First-principles data

r²SCAN gives Mn substituting for Si at the (113) twin boundary in C54 TiSi2 (1.4 solute atoms per nm², with a the shortest axis and c the longest) (remark: not checked against measurements) a segregation energy at the most favourable site relative to the corresponding bulk TiSi2 site, negative if bound of -1.70 eV.